Computed values

Formula	Space group	System	Method	Calculated smallest direct gap [eV]
HfPtSe4	P-3m1	-2.25% biaxial strain in the (0001) plane	LAK	1.330